- TaRuIrZn [F4̄3m]: r2SCAN shear elastic modulus 127 GPa, E 328 GPa, Poisson's ratio 0.29, ρ 15.3 g/cm^3, bulk modulus of elasticity 266 GPa, universal anisotropy 0.19
- RbLi₆SbO₆ [R3̄m]: r2SCAN bulk modulus B 98 GPa
- ZrNi₅B₂ [Immm]: r2SCAN number of 4d electrons per zirconium atom in filled states 3.0, Zr 4d-band center vs. EF (occupied states) -2.96 eV, number of 3d electrons per nickel atom in filled states 8.8, Ni 3d-band center vs. EF (occupied states) -2.42 eV, number of 2p electrons per boron atom in filled states 2.8, B 2p-band center vs. EF (occupied states) -4.36 eV
- Sr₃Sn₂As₄ [C2/c]: r2SCAN+rVV10 mean atomic volume 30.3 A^3/atom
- Cs₂Sn₂Se₂S [C2/m]: r2SCAN+rVV10 zz component of the Cs electric-field-gradient tensor in its principal axis system -7.00 ×10²¹ V/m², Cs-site field-gradient asymmetry parameter 0.82, magnitude of CQ(Cs) 0.580 MHz, highest NQR transition frequency for Cs 0.115 MHz, zz component of the Sn electric-field-gradient tensor in its principal axis system -8.17 ×10²¹ V/m², Sn-site field-gradient asymmetry parameter 0.16
- Mg₅Pt₄Zn₄ [I4/m]: r2SCAN ε2^inter(3 eV) 8.8, ε2^inter(5 eV) 4.8
- Rb₂SrV₄O₁₂ [P4/nbm]: r2SCAN ab-plane hole mass 8.0 mₑ, hole effective mass along [001] 3.4 mₑ
- Sc₂ZrP₂ [P4/mbm]: r2SCAN CIE 1976 lightness 72, CIELAB a* -1, CIELAB b* 4, chroma (C*ab) 4
- FrZnBi [P-6m2]: r2SCAN+rVV10 volume-specific absorption cross-section σ_abs/V of a small sphere in H₂O (400–700 nm) 11 μm²/μm³, volume-specific absorption cross-section σ_abs/V of a small sphere in H₂O (700–1350 nm) 2.4 μm²/μm³
- La2PdCu3Sb4 [P-4m2]: r2SCAN average imaginary part of the interband relative permittivity (800–2500 nm) 25
- V₄CrFe [P4/mmm]: r2SCAN ΔEf -0.05 eV per atom
- Hg₂SiO₄ [Fddd]: HSE06 theoretical min. direct gap 2.91 eV, theoretical electronic band gap Eg with SOC included 2.92 eV, theoretical minimum vertical band gap in the presence of SOC 2.92 eV